Computed values

- C in Fd-3m, Be on C's site next to Mg on C's site, charge 0, spin 1, about C3v symmetry: DD-PBE0 on HSE06 geometries net spin on all the Be atoms 0.01 electrons, net spin on all the C atoms 1.90 electrons, net spin on all the Mg atoms 0.10 electrons
- 4H-carborundum, Be substitutional on C (BeC), 4H, charge +1, spin 3/2, on the quasi-cubic C site, C3v symmetry: HSE (remark: this charge is never the stable one) net spin on all the Be atoms 0.98 electrons, net spin on all the C atoms 0.93 electrons, net spin on all the Si atoms 1.09 electrons
- GaN (gallium mononitride), Be–Fe complex (BeGa–FeGa), net charge 0, spin quantum number 3, approx. C1 local symmetry: PBEsol on HSE06 geometries (remark: a state with opposed spins is lower; not HSE06's ground state; not a gapped ground state in this method) net spin on all the Be atoms 0.02 electrons, net spin on all the Fe atoms 3.84 electrons, net spin on all the Ga atoms 0.17 electrons, net spin on all the N atoms 1.96 electrons
- c-diindium trioxide, Be substitutional on In (BeIn), spin-1 defect with charge +1, at the indium site surrounded by 6 oxygen atoms at an average of 2.19 Å, symmetry close to C1: DD-PBE0 on HSE06 geometries (remark: a lower, rearranged state exists) net spin on all the Be atoms -0.01 electrons, net spin on all the In atoms -0.05 electrons, net spin on all the O atoms 2.05 electrons